{"formula": "trigonal Hf3Ta2WN6", "sg": "P3m1", "xc": "SevenNet-l3i5 (machine-learned potential)", "lowest optical phonon frequency at Γ (imaginary shown as negative) [cm^-1]": 51.25}